Simulation summary

Within r2SCAN+SOC, Pb_Ag (site 2 of 4) in trigonal Ag7Cu2 in P-3m1, #164 (1 in every 28 substituted) is found to have an average DOS within approximately ±0.4 eV of the Fermi level of 0.280 states/eV per atom. The (100) surface of tetragonal Ba4As2O in I4mm, #107 (film thickness 10.1 Å) was studied in SCAN+rVV10 (remark: doubtful: it includes the strain energy of another functional's geometry), where its surface formation energy equals 0.57 J/m^2. Mg8Ga in I4/mmm was studied in MACE-MPA-0 (machine-learned potential), where its lowest zone-centre optic mode frequency (negative when imaginary) equals 89.25 1/cm. Within HSE06, the (001) surface of tetragonal FeAlGe in P4/nmm, #129 (film thickness 21.9 Å) is found to have a calculated band gap Eg of 0.00 eV. Neutral Vac_P (site 1 of 3) in rhombohedral In8P3As5 in R3m, #160 (48-atom supercell) was studied in AM05, where its calculated occupied-unoccupied gap equals 0.000 eV. Ga_Ir in B2 IrAl in Pm-3m, #221 (1 in every 16 substituted) was studied in HSE06, where its average DOS within approximately ±0.4 eV of the Fermi level equals 0.209 states/eV per atom. Within HSE06, neutral Va_Ta (site 1 of 2) in rhombohedral HfTa2VC3 in R3m, #160 (28-atom supercell, elemental reference states) (remark: doubtful: it includes the strain energy of another functional's geometry) is found to have a defect formation enthalpy ΔHf of 4.34 eV. Neutral H_i in cubic W3Ge in Pm-3n, #223 (32-atom supercell) was studied in HSE12s, where its average DOS within approximately ±0.4 eV of the Fermi level equals 0.377 states/eV per atom. A two-dimensional structure of monoclinic In5Ga3Te4Se4 in Cm, #8 (1L nanosheet) was studied in PET-MAD-S 1.6+D3(BJ) (machine-learned potential), where its formation energy equals -0.39 eV atom⁻¹. The (100) surface of Co2PtPd in P4/nmm (6.6 Å film) was studied in PBEsol, where its average DOS within approximately ±0.2 eV of the Fermi level equals 1.268 states/eV per atom, its spin polarisation in the vicinity of the Fermi level equals -66.98 % and its highest spin moment of any atom equals 2.059 μ_B. CuAgAl2Te4 in I-4 was studied in PBEsol, where its shear modulus (VRH average) equals 21.28 GPa, its E_VRH equals 56.45 GPa, its ΔH_mix relative to CuAlTe2 (I-42d) and AgAlTe2 (I-42d) equals 4.638 meV/atom, its Poisson's ratio from the Hill-averaged bulk and shear moduli equals 0.326, its polycrystalline longitudinal sound velocity equals 3.911 km s⁻¹ and its transverse acoustic velocity vT in polycrystalline form equals 1.986 km s⁻¹. The (11-20) surface of rhombohedral In5NP3As in R3m, #160 (film thickness 4.1 Å) was studied in r2SCAN, where its E_vac − E_VBM equals 5.61 eV. Within PET-OMAD-S (machine-learned potential), Pb_Mo in rhombohedral TiMoC2 in R-3m, #166 (1 in every 7 substituted) is found to have an energy of substitution of 6.06 eV. orthorhombic FeNi2Pt4 in Immm, #71 was studied in MS-PBEl, where its calculated band gap Eg equals 0.00 eV. Pt_Rh in rhombohedral RhBO3 in R-3c, #167 (1 in every 8 substituted) was studied in r2SCAN, where its lattice parameter along the a axis equals 4.670 Å, its cell parameter along the c axis equals 14.53 Å, its average bond length at the dopant site (6 nearest neighbors) equals 2.080 Å and its change in average atomic volume equals 1.274 %. Within HSE06, the (11-20) surface of trigonal KNaGe2As2 in P3m1, #156 (film thickness 3.8 Å) is found to have an E_vac − E_VBM of 3.53 eV.